First-principles data

Calculations on the (1 1 0) surface of zincblende Si₀.₅Ge₀.₅ [F4̄3m, no. 216] (slab thickness 9.8 Å, H-passivated) with GGA-PBEsol yield a conduction band minimum below the vacuum level of 3.49 eV.

Calculations on the (11-20) surface of Zn3SSeTe [P3m1] (4.0 Å film) with GGA-PBEsol yield a conduction band minimum below the vacuum level of 3.17 eV.

Calculations on a thin film exposing the (0001) face of gallium oxide Ga₂O₃ (approx. thickness 9 Å, Lu instead of the outermost Ga) with GGA-PBE yield a conduction band minimum below the vacuum level of 1.31 eV.

With r2SCAN+D3(BJ), we obtain for an ultrathin sheet of monoclinic tin beryllium sulfide SnBeS₂ [Cm, no. 8] (4-layer stack) (remark: doubtful) a conduction band minimum below the vacuum level of 4.74 eV.

Calculations on the (1 1 0) surface of CsCl-type RbBr [Pm3̄m, no. 221] (17.3 Å thin film) with LDA yield a conduction band minimum below the vacuum level of 1.72 eV.

With PBE+D4, we obtain for a sheet of Bi2SbAsSeTe5 [Pm] (2 layers) (remark: doubtful) a conduction band minimum below the vacuum level of 4.56 eV.

With MS2, we obtain for an ultrathin sheet of 2H-CdI₂ (3-layer stack) a conduction band minimum below the vacuum level of 3.80 eV.

With GGA-PBEsol, we obtain for the (0 1 0) surface of monoclinic SiO₂ [Cc, no. 9] (13.1 Å thin film) a conduction band minimum below the vacuum level of 4.93 eV. Experiment gives SiO2 (phase not stated) an electron affinity of 0.9 eV.

Calculations on the (0001) surface of α-quartz GeO₂ (9.5 Å thin film) with LDA yield a conduction band minimum below the vacuum level of 5.17 eV.

Calculations on the (112̄0) surface of wurtzite SiC (slab thickness 12.3 Å, H-passivated) with LDA yield a conduction band minimum below the vacuum level of 2.65 eV.

With GGA-PBE, we obtain for the (0 0 1) surface of trirutile Li₂TiF₆ (4.5 Å thin film) a conduction band minimum below the vacuum level of 3.81 eV.

With HSE, we obtain for the (11-20) surface of hexagonal WO3 [P6/mmm] (12.3 Å film) a conduction band minimum below the vacuum level of 6.41 eV. In experiments on WO3 (P21/c), the electron affinity is 6.4 eV.